DFT results

crystal, symmetry, system, functional, remark, isotropic part of the ²⁹Si hyperfine tensor [MHz], axial component b of the ²⁹Si hyperfine tensor (A∥ = a + 2b) [MHz]
diamond cubic Si, -, "substitutional Cu atom, charge 0, spin 1/2, about Cs symmetry, nucleus: Si with 4 Si at 2.36 to 2.37 Å, 3.87 Å from the atom with the most spin, mean of 2 alike", DFT-HSE06, not the lowest state that a search found; not HSE06's ground state; may be spin-contaminated; sensitive to the k-mesh; the isotropic part lacks core polarization, -12.4, -3.60
beta-Si3N4, P63/m, "Cr on Si's site, charge +1, spin 1/2, about Cs symmetry, nucleus: Si with 4 N at 1.72 to 1.76 Å, 3.11 Å from the atom with the most spin, mean of 2 alike", PBEsol on HSE06 geometries, the isotropic part lacks core polarization, -0.88, -0.49
4H-SiC, -, "defect pair of a C vacancy defect and a substitutional Mg impurity at the Si site, 4H polytype, charge -1, spin 1/2, on the hexagonal site of C and the quasi-cubic site of Si, about Cs symmetry, nucleus: Si with 3 C at 1.87 to 1.91 Å, 3.2 Å from the atom with the most spin, mean of 2 alike", DFT-HSE06, the isotropic part lacks core polarization, -64.5, -9.54